formula, case, theory, remark, H-N distance at the transition state (a bond that the reaction forms) [Å], Si-Si distance at the transition state (a bond that the reaction forms) [Å], Si-H distance at the transition state (a bond that the reaction breaks) [Å], Si-N distance at the transition state (a bond that the reaction breaks) [Å], lower bound on the transition state's imaginary frequency [cm-1]
"hydrogen-terminated (100) surface of Si0.5Ge0.5 (2×1 reconstruction, one H per dimer atom)", "reaction Si-H* + SiH2(NEt2)2 → Si-SiH2(NEt2)* + HNEt2 (ligand exchange on a hydrogen-ended surface), 1.22 nm² simulation cell", r2SCAN+rVV10, one random arrangement of the alloy; the saddle covers only part of the step, 1.03, 2.94, 2.51, 1.92, 40